Simulation summary

rev-vdW-DF2 predicts that a layer of atomic O on the Ru/Si-terminated CsCl-type RuSi(110) surface (O coverage of 9.6 atoms/nm²) (remark: this method missed its lab check on pure metals; the layer reconstructs the surface, and other reconstructions may be lower; metastable, as a structure with another adatom moved lies lower) has a mean adsorption energy per O atom (O taken from gaseous H2O minus H2, negative if exothermic) of -0.29 eV.
DD-PBE0 on HSE06 geometries gives N incorporated on the O sublattice paired with Ti incorporated on the Zr sublattice in monoclinic zirconia in P2_1/c, No. 14 (charge +2, spin 1/2, on the O site with 3 Zr at a mean 2.09 Å, about C1 symmetry, nucleus: Zr with 6 O at 2.05 to 2.27 Å and 1 N at 2.37 Å, 2.37 Å from the atom with the most spin) a net spin on the atom (in its Voronoi cell) of -0.004 electrons.